{"compound": "CeMnO3", "space_group": "Pnma", "system": "(120) surface", "method": "r²SCAN", "work function Φ [eV]": 3.37}
{"compound": "Ba2HfNbO6", "space_group": "Fm-3m", "system": "(210) surface", "method": "r2SCAN+rVV10", "work function Φ [eV]": 1.77}
{"compound": "Co5Te8", "space_group": "P-3m1, No. 164", "system": "(10-10) surface plane", "method": "r²SCAN", "work function Φ [eV]": 4.78}
{"compound": "CoPaGe", "space_group": "F-43m, No. 216", "system": "(100) surface plane, treated as non-magnetic", "method": "r²SCAN", "work function Φ [eV]": 3.55}